## NbMo (Pm-3m), (110) surface, 6.8 Å film
r2SCAN results
density of states within about 0.2 eV of the Fermi level: 1.074 states/eV per atom

## (112̄0) Ti₄C₂SbP surface (No. 187), slab thickness = 4.8 Å
HSE06 results
work function: 4.1 eV

## Hg₃Zn₂Se₅ (No. 8), neutral Hg vacancy defect (site 1 of 3), 30 atoms per supercell, pure elements as reference
r2SCAN results
remark: doubtful
formation energy: 1.9 eV

## VPd₃Cu₂ (No. 123)
PBEsol results
bulk modulus: 196 GPa

## Cu2CdSiS2Se2 (Fmm2), (110) surface, 5.5 Å film
r2SCAN results
electron affinity: 4.6 eV

## Mg₂SiO₄ (No. 227), Pt-on-Mg substitution, 1-in-16 replacement
MS1 results
net spin moment of the cell: 1.999 μB
largest spin moment on one atom: 1.263 μB

## (112̄0) TaCrAlC surface (No. 187), slab thickness = 6.0 Å
HSE12s results
work function: 3.8 eV

## Y₃Ir₂In₄ (No. 174), neutral interstitial H, periodic cell with 27 atoms
PBEsol results
density of states within about 0.4 eV of the Fermi level: 0.544 states/eV per atom

## Sr₅N₂S₂ (No. 12)
SG4 results
volume: 25 Å³/atom

## Ti4C3Sb (P63/mmc)
PET-MAD-S 1.6 (machine-learned potential) results
bulk modulus: 180 GPa

## LaCuIn3 (I4mm), (100) surface, 9.0 Å film
r2SCAN results
mean distance to the nearest neighbour: 2.766 Å
distance between the film's outermost nuclei: 7.274 Å
shortest distance between two atoms: 2.532 Å

## (110) Al₃PAsSb surface (No. 20), slab thickness = 11.0 Å
LDA results
electron affinity: 4.3 eV

## (101̄0) BaRh₂In surface (No. 166), slab thickness = 4.0 Å
PBEsol results
density of states within about 0.2 eV of the Fermi level: 0.659 states/eV per atom

## AgCu₂Sn₄, film, in (101̄1) orientation,, around 7 Å in thickness, indices relative to the ordered structure's axes, outermost Sn exchanged for Al
r2SCAN results
density of states within about 0.2 eV of the Fermi level: 0.320 states/eV per atom

## Fe₄Pd₄Ni (No. 139)
PBEsol results
volume: 13 Å³/atom

## Mg5VRh6 (Cmmm), (010) surface, 19.4 Å film
vdW-DF-C09 results
remark: doubtful: it includes the strain energy of another functional's geometry
surface energy: 1.8 J/m2

## Fe₄Zn₃, film, in (001) orientation,, roughly 10 Å in thickness, a {100} face of the cubic parent, outermost zinc substituted with mercury
WC results
computed band gap: 0.0 eV

## Ba₆Ga₂O (No. 14), La-on-Ba substitution (site 1 of 3), 1-in-24 replacement
HSEsol results
density of states within about 0.4 eV of the Fermi level: 0.751 states/eV per atom

## NbW₃Se₅Te₃ (No. 1), Cl-on-Se substitution (site 5 of 5), 1-in-10 replacement
rev-vdW-DF2 results
density of states within about 0.4 eV of the Fermi level: 0.377 states/eV per atom

## Ba₃CaTe₂Se₂ (No. 65)
HSE06 results
density: 4.764 g/cm³
mean distance to the nearest neighbour: 3.274 Å
lattice constant a: 9.533 Å
lattice constant b: 13.25 Å
lattice constant c: 4.776 Å
mean distance from Se to its 6 nearest neighbours: 3.354 Å

## LaRh₂GaGe (No. 107), neutral La vacancy defect, 25 atoms per supercell, pure elements as reference
r²SCAN+SOC results
remark: doubtful: it includes the strain energy of another functional's geometry
formation energy: 4.2 eV

## LuSeO₃F (No. 11)
PBEsol results
volume: 16 Å³/atom

## (101) Mg₂Sc₂Zr surface (No. 139), slab thickness = 9.5 Å
v2-sregTM results
density of states within about 0.2 eV of the Fermi level: 0.991 states/eV per atom

## BaPtPdIn2 (P4/nmm), (100) surface, 7.1 Å film
MS0 results
remark: doubtful: the cells may differ in a second way, such as a distortion that only some of them made, so their differences needn't come from the stated change
density of states within about 0.2 eV of the Fermi level: 0.424 states/eV per atom